CsK2InCl6 [R3, #146]
functional: HSE
calculated least direct gap: 5.44 eV
calculated band gap with spin-orbit coupling: 5.26 eV

Sn5O(PO4)6 [R-3, #148]
functional: r²SCAN
calculated least direct gap: 3.51 eV
calculated band gap with spin-orbit coupling: 3.51 eV

RbNa2LiF4 [Cmcm]
functional: HSE
calculated least direct gap: 8.49 eV
calculated band gap with spin-orbit coupling: 8.47 eV

Y2HgO4 [C2/m, #12]
functional: HSE
calculated least direct gap: 3.82 eV
calculated band gap with spin-orbit coupling: 3.73 eV
calculated least direct gap with spin-orbit coupling: 3.85 eV

Tl2ThTe3 [C2/m, #12]
functional: r2SCAN+rVV10
calculated least direct gap: 1.87 eV
calculated band gap with spin-orbit coupling: 1.39 eV

CsAuSnS3 [C2/m]
functional: r2SCAN+rVV10
calculated least direct gap: 2.00 eV
calculated band gap with spin-orbit coupling: 1.85 eV

Ba2MgTeO6 [Fm-3m]
functional: r²SCAN
calculated least direct gap: 2.91 eV
calculated band gap with spin-orbit coupling: 2.91 eV

Rb2NpF6 [P-31m, #162]
functional: r²SCAN
calculated least direct gap: 2.04 eV
calculated band gap with spin-orbit coupling: 1.95 eV

dicalcium silicate [C2/c, #15]
functional: r²SCAN
calculated least direct gap: 5.30 eV

NiPdPt2O6 [Cmmm, #65]
functional: HSE
calculated least direct gap: 2.24 eV
calculated band gap with spin-orbit coupling: 2.11 eV

SrAu2O4 [I41/a, #88]
functional: GW (G0W0 from r2SCAN)
calculated least direct gap: 3.36 eV
quasiparticle weight at valence top: 0.74
quasiparticle weight at conduction bottom: 0.76
calculated band gap with spin-orbit coupling: 3.22 eV
calculated least direct gap with spin-orbit coupling: 3.22 eV

barium gadolinium niobate [Fm-3m, #225]
functional: r²SCAN
calculated least direct gap: 3.34 eV